DFT results

transition-state theory on rev-vdW-DF2//r²SCAN+rVV10 predicts that bis(cyclopentadienyl)cobalt adsorbed on SiOCH model surface of methylated a-SiO2 (2.8 Si-CH3/nm², 1.4 OH/nm²) (1.45 nm² cell) (remark: not checked against measurements; one patch of a glass that a learned potential made; the slab may have a lower form) has an Arrhenius Ea for molecular desorption at 250 °C of 0.48 eV, a decadic logarithm of the molecular desorption rate constant in s⁻¹ at 150 °C of 11.4 and a decadic logarithm of the molecular desorption rate constant in s⁻¹ at 250 °C of 12.5. transition-state theory on rev-vdW-DF2//r²SCAN+rVV10 gives HfCl4 adsorbed on a full inhibitor layer of isopropanol (bound by iPrOH → C3H7O* + ½ H2; 3.8 per nm²), less one molecule per cell, on bare Ru(0001) (1.57 nm² cell) (remark: not checked against measurements; the inhibitors move aside, over an unknown barrier; with estimated vibrations) an Arrhenius Ea for molecular desorption at 250 °C of 2.82 eV, a decadic logarithm of the molecular desorption rate constant in s⁻¹ at 150 °C of -16.7, a decadic logarithm of the molecular desorption rate constant in s⁻¹ at 250 °C of -10.2 and a decadic logarithm of the molecular desorption rate constant in s⁻¹ at 350 °C of -5.9.